At the r2SCAN + SOC level, antiperovskite PdCu$_{3}$N (remark: The undoped crystal's own electrons and holes change the coefficient by 10 μV/K or more up to 10²⁰ per cm³ at 300 K, up to 10²¹ at 600 K and up to 10²¹ at 900 K, and the second set's often at heavier doping and lower temperature too. Those values, of which some even have their sign reversed, hang on the overlap, and on giving electrons and holes the same relaxation time. r2SCAN can close a real gap. HSE06 gives these bands no gap) shows a S (undoped, τ ∝ 1/DOS, 300 K) of 17 μV K⁻¹, a S (undoped, τ ∝ 1/DOS, 600 K) of 11 μV K⁻¹ and a S (undoped, τ ∝ 1/DOS, 900 K) of 1 μV K⁻¹. At the HSE06 + SOC level, orthorhombic ZnSnAsP (No. 24) shows a S (undoped, τ ∝ 1/DOS, 600 K) of -944 μV K⁻¹ and a S (undoped, τ ∝ 1/DOS, 900 K) of -625 μV K⁻¹. At the HSE06 + SOC level, tetragonal ordered AlSb$_{0.5}$P$_{0.5}$ (No. 115) shows a S (undoped, τ ∝ 1/DOS, 600 K) of -162 μV K⁻¹ and a S (undoped, τ ∝ 1/DOS, 900 K) of -251 μV K⁻¹. According to r2SCAN + SOC, Ag2In2SeS3 (C2) (remark: The undoped crystal's own electrons and holes change the coefficient by 10 μV/K or more up to 10¹⁹ per cm³ at 900 K, and the second set's often at heavier doping and lower temperature too. Those values hang on the gap, and on giving electrons and holes the same relaxation time. r2SCAN usually makes a gap too narrow. HSE06 gives these bands a gap of 1.36 eV) has a S (undoped, τ ∝ 1/DOS, 600 K) of -609 μV K⁻¹ and a S (undoped, τ ∝ 1/DOS, 900 K) of -394 μV K⁻¹. According to r2SCAN + SOC, YbMgNiH4 (P213) (remark: The undoped crystal's own electrons and holes change the coefficient by 10 μV/K or more up to 10²⁰ per cm³ at 300 K, up to 10²¹ at 600 K and up to 10²¹ at 900 K, and the second set's often at heavier doping and lower temperature too. Those values, of which some even have their sign reversed, hang on the gap, and on giving electrons and holes the same relaxation time. r2SCAN usually makes a gap too narrow. HSE06 gives these bands a gap of 1.86 eV; The holes are so heavy that they may hop rather than move in bands, which the calculation assumes) has a S (undoped, τ ∝ 1/DOS, 300 K) of -626 μV K⁻¹, a S (undoped, τ ∝ 1/DOS, 600 K) of -318 μV K⁻¹ and a S (undoped, τ ∝ 1/DOS, 900 K) of -223 μV K⁻¹. At the r2SCAN + SOC level, monoclinic Na$_{2}$Cu$_{4}$S$_{3}$ (No. 12) (remark: The undoped crystal's own electrons and holes change the coefficient by 10 μV/K or more up to 10¹⁹ per cm³ at 300 K, up to 10²⁰ at 600 K and up to 10²⁰ at 900 K, and the second set's often at heavier doping and lower temperature too. Those values hang on the gap, and on giving electrons and holes the same relaxation time. r2SCAN usually makes a gap too narrow. HSE06 gives these bands a gap of 0.78 eV) shows a S (undoped, τ ∝ 1/DOS, 300 K) of -154 μV K⁻¹, a S (undoped, τ ∝ 1/DOS, 600 K) of -59 μV K⁻¹ and a S (undoped, τ ∝ 1/DOS, 900 K) of -13 μV K⁻¹. According to r2SCAN + SOC, rhombohedral La$_{3}$BiTe$_{3}$ (No. 148) (remark: The undoped crystal's own electrons and holes change the coefficient by 10 μV/K or more up to 10¹⁹ per cm³ at 600 K and up to 10²⁰ at 900 K, and the second set's often at heavier doping and lower temperature too. Those values, of which some even have their sign reversed, hang on the gap, and on giving electrons and holes the same relaxation time. r2SCAN usually makes a gap too narrow. HSE06 gives these bands a gap of 0.49 eV) has a S (undoped, τ ∝ 1/DOS, 300 K) of -270 μV K⁻¹, a S (undoped, τ ∝ 1/DOS, 600 K) of -159 μV K⁻¹ and a S (undoped, τ ∝ 1/DOS, 900 K) of -116 μV K⁻¹. At the r2SCAN+U + SOC level, orthorhombic InTiF$_{5}$ (No. 71) shows a S (undoped, τ ∝ 1/DOS, 900 K) of 880 μV K⁻¹. At the HSE06 + SOC level, rhombohedral ordered BaZr$_{0.5}$Ti$_{0.5}$S$_{3}$ (No. 166) shows a S (undoped, τ ∝ 1/DOS, 600 K) of -508 μV K⁻¹ and a S (undoped, τ ∝ 1/DOS, 900 K) of -357 μV K⁻¹. According to r2SCAN + SOC, Cu2HgSnTeS3 (Cm) (remark: The undoped crystal's own electrons and holes change the coefficient by 10 μV/K or more up to 10¹⁹ per cm³ at 300 K, up to 10²⁰ at 600 K and up to 10²⁰ at 900 K, and the second set's often at heavier doping and lower temperature too. Those values, of which some even have their sign reversed, hang on the gap, and on giving electrons and holes the same relaxation time. r2SCAN usually makes a gap too narrow. HSE06 gives these bands a gap of 0.51 eV) has a S (undoped, τ ∝ 1/DOS, 300 K) of -72 μV K⁻¹, a S (undoped, τ ∝ 1/DOS, 600 K) of -40 μV K⁻¹ and a S (undoped, τ ∝ 1/DOS, 900 K) of -39 μV K⁻¹. According to HSE06 + SOC, tetragonal Ba$_{4}$Hf$_{3}$S$_{10}$ (No. 139) has a S (undoped, τ ∝ 1/DOS, 900 K) of -820 μV K⁻¹. At the HSE06 + SOC level, cubic NbPtGa (No. 216) shows a S (undoped, τ ∝ 1/DOS, 600 K) of -279 μV K⁻¹ and a S (undoped, τ ∝ 1/DOS, 900 K) of -257 μV K⁻¹.